{"compound": "Na2CoO2", "space_group": "#166", "method": "r2SCAN+rVV10", "calculated band gap [eV]": 0.00}
{"compound": "PtIr2", "space_group": "#164", "method": "OFR2", "average volume per atom [Å³ per atom]": 14.5}
{"compound": "Zr2PdAl3", "space_group": "#166", "method": "optB88-vdW", "E_f [eV atom⁻¹]": -0.67}
{"compound": "TiPtSi", "space_group": "#216", "system": "under biaxial strain of -0.5% in the (001) plane", "method": "AM05", "strain energy [meV/atom]": 0.654, "direction-averaged in-plane stress σip (positive for tension) [GPa]": -1.098}
{"compound": "rock-salt MgSe", "system": "uniaxial strain ∥ [111]: -3%", "method": "DFT-r2SCAN", "average volume per atom [Å³ per atom]": 20.1}
{"compound": "Rb2RuBr6", "space_group": "#225", "method": "DFT (LDA)", "magnetization M [μB/atom]": 0.22}
{"compound": "CaMg2NSb", "space_group": "#123", "method": "DFT-PBEsol", "C44 [GPa]": 56.73, "Poisson's ratio (Hill)": 0.184, "longitudinal sound velocity vl (polycrystalline) [km s⁻¹]": 6.103, "speed of sound (shear waves, polycrystal) [km s⁻¹]": 3.797, "Debye temperature from elastic constants [K]": 472.9}
{"compound": "ordered Hg0.25Mg0.75S", "space_group": "#115", "method": "rSCAN", "calculated lowest direct bandgap [eV]": 2.255}
{"compound": "InGa2B2N5", "space_group": "R3m", "system": "at 1.5 GPa", "method": "HISS", "average volume per atom [Å³ per atom]": 9.6}
{"compound": "AlB4N5", "space_group": "#82", "system": "under biaxial strain of +4.5% in the (001) plane", "method": "TM", "calculated lowest direct bandgap [eV]": 5.160}
{"compound": "Ti5Ir", "space_group": "#123", "method": "DFT-PBEsol", "C33 [GPa]": 160.1, "C44 [GPa]": 84.13, "Poisson's ratio (Hill)": 0.311, "longitudinal sound velocity vl (polycrystalline) [km s⁻¹]": 5.460, "speed of sound (shear waves, polycrystal) [km s⁻¹]": 2.861, "Debye temperature from elastic constants [K]": 379.1}
{"compound": "Cs2KOI", "space_group": "P4/mmm", "method": "PBEsol+D4", "average volume per atom [Å³ per atom]": 35.1}
{"compound": "HfZrIn", "space_group": "#194", "method": "DFT-HSE06", "C33 [GPa]": 207.1, "C44 [GPa]": 55.46, "highest Gamma-point phonon wavenumber of the calculated cell [cm-1]": 173.2, "energy relative to the composition-weighted average of Zr2In and Hf2In in their P63/mmc forms [meV/atom]": 1.811, "Poisson's ratio (Hill)": 0.287, "longitudinal sound velocity vl (polycrystalline) [km s⁻¹]": 4.320}
{"compound": "LiSeO3F", "space_group": "#12", "method": "HSE06+D3(BJ)", "average volume per atom [Å³ per atom]": 13.6}
{"compound": "Ca2YS3", "space_group": "P-3m1", "method": "DFT-r2SCAN", "E_f [eV atom⁻¹]": -2.41}
{"compound": "ordered Ge0.5Si0.5C", "space_group": "#160", "system": "uniaxial strain ∥ [0001]: +0.5%", "method": "GFN1-xTB (tight binding)", "strain energy [meV/atom]": 0.360, "stress along the uniaxial loading direction (positive for tension) [GPa]": 1.873}
{"compound": "Mg2Bi2AsP", "space_group": "#5", "method": "DFT-PBEsol", "Voigt–Reuss–Hill shear modulus [GPa]": 14.48, "modulus of elasticity (Hill average) [GPa]": 37.84, "highest Gamma-point phonon wavenumber of the calculated cell [cm-1]": 351.4, "Poisson's ratio (Hill)": 0.307, "longitudinal sound velocity vl (polycrystalline) [km s⁻¹]": 2.931, "speed of sound (shear waves, polycrystal) [km s⁻¹]": 1.546}
{"compound": "RuIrAu2", "space_group": "I-4m2", "method": "RPA@r2SCAN", "E_f [eV atom⁻¹]": 0.41}
{"compound": "SrCa2S3", "space_group": "#164", "method": "DFT-r2SCAN", "E_f [eV atom⁻¹]": -2.45}
{"compound": "LaGa2Al2", "space_group": "#69", "method": "DFT-r2SCAN", "D(E) averaged from about 0.4 eV below to about 0.4 eV above EF [states/eV per atom]": 0.425}
{"compound": "BaSrPtCl", "space_group": "#11", "method": "DFT-PBEsol", "E_f [eV atom⁻¹]": -1.38}
{"compound": "TaTi3V2Cu2", "space_group": "Pmm2", "method": "DFT-r2SCAN", "crystallographic density Dx [g/cc]": 7.863, "average nearest-neighbour interatomic distance [Å]": 2.492, "unit cell dimension a [Å]": 4.851, "b [Å]": 4.871, "cell length c [Å]": 4.947, "average nearest-neighbor distance around Ti (CN = 14) [Å]": 2.843}
{"compound": "VGeP", "space_group": "#107", "method": "DFT-HSE06", "D(E) averaged from about 0.2 eV below to about 0.2 eV above EF [states/eV per atom]": 0.135, "Voigt–Reuss–Hill shear modulus [GPa]": 148.8, "modulus of elasticity (Hill average) [GPa]": 339.9, "C11 [GPa]": 363.7, "C12 [GPa]": 78.57, "C13 [GPa]": 77.46}
{"compound": "Ga3Al4Sb7", "space_group": "#119", "method": "DFT-PBEsol", "remark": "doubtful", "static k value": 15.7}
{"compound": "Sc2ZrAg3", "space_group": "#123", "system": "at the lattice parameters of Sc2ZrPd3", "method": "DFT-r2SCAN", "out-of-plane (c-axis) ρλ product [10⁻¹⁶ Ω m²]": 11.53}
{"compound": "MgAgSn", "space_group": "#194", "method": "DFT-PBEsol", "average volume per atom [Å³ per atom]": 20.9}
{"compound": "Zr2AgCu", "space_group": "P4mm", "method": "TM", "remark": "doubtful: the cell isn't fully relaxed", "average volume per atom [Å³ per atom]": 18.4}
{"compound": "V2PdGa", "space_group": "#123", "method": "DFT-r2SCAN", "in-plane ρλ product [10⁻¹⁶ Ω m²]": 6.336, "out-of-plane (c-axis) ρλ product [10⁻¹⁶ Ω m²]": 11.83}
{"compound": "MgYZn4", "space_group": "#71", "method": "MACE-MPA-0 (machine-learned potential)", "E_f [eV atom⁻¹]": -0.25}
{"compound": "wurtzite MgTe", "space_group": "#186", "system": "uniaxial strain ∥ [11-20]: -3%", "method": "DFT-HSE06", "calculated lowest direct bandgap [eV]": 3.214, "strain energy [meV/atom]": 3.712, "stress along the uniaxial loading direction (positive for tension) [GPa]": -1.181, "experiment": "unstrained MgTe (β, wurtzite, P63mc): band gap = 3.49 eV (direct)"}
{"compound": "SrMg5As4", "space_group": "P-3m1", "system": "on the lattice of SrMg5P4", "method": "DFT-HSE06", "calculated lowest direct bandgap [eV]": 2.343}
{"compound": "CaFePtSi2", "space_group": "#119", "method": "DFT-r2SCAN", "average volume per atom [Å³ per atom]": 16.1}